Calculations on a surface Hf atom (bonded to 6 O, and to N of the adsorbate; 1.5 Å below the adsorbate-free surface's top heavy atom) beside intact adsorbed HNEt2 on hydroxylated monoclinic HfO2(-111), with 2.3 terminal OH and 2.3 bridging OH per nm² (coverage 0.76 per nm²) with HSE06 ΔSCF on r2SCAN+rVV10 geometries (remark: its lab check passed, but had no case like this; its calibration, in a metal, may not carry over; less sure for a transition metal in a compound) yield a BE(Hf 4f7/2) relative to E_vac of the surface prior to adsorption (single-line experimental calibration) of 21.49 eV.